First-principles data

Nb2C (niobium hemicarbide) (space group P-3m1), +0.8% (0001) biaxial strain | MACE-MPA-0 (machine-learned potential) | lowest q = 0 optical phonon frequency ν_opt (minus sign if imaginary) 150.7 cm⁻¹
HP3-silicon(IV) sulfide, -1.5% (001) biaxial strain | PET-OMat-S (machine-learned potential) | lowest q = 0 optical phonon frequency ν_opt (minus sign if imaginary) 110.1 cm⁻¹
SrAl2SnO6 (space group R32) | MACE-MPA-0 (machine-learned potential) | lowest q = 0 optical phonon frequency ν_opt (minus sign if imaginary) -229.9 cm⁻¹
lanthanum indium silicide La3InSi (space group Pm-3m) | DFT-PBE | lowest q = 0 optical phonon frequency ν_opt (minus sign if imaginary) 14.66 cm⁻¹
hexagonal-diamond germanium (space group P6_3/mmc), +2.4% (0001) biaxial strain | DFT-PBE | lowest q = 0 optical phonon frequency ν_opt (minus sign if imaginary) 52.22 cm⁻¹
InGaS2, sheet | PET-MAD-S 1.6+D3(BJ) (machine-learned potential) | lowest q = 0 optical phonon frequency ν_opt (minus sign if imaginary) 53.40 cm⁻¹
C3Ge2Si5 (space group R3m) | PET-OMAD-S (machine-learned potential) | lowest q = 0 optical phonon frequency ν_opt (minus sign if imaginary) -37.30 cm⁻¹
Mo3S5Se3W (space group Pm) | GFN1-xTB (tight binding) (remark: doubtful: it relaxed to a cell whose proportions differ from the given one's by over 8%) | lowest q = 0 optical phonon frequency ν_opt (minus sign if imaginary) 17.91 cm⁻¹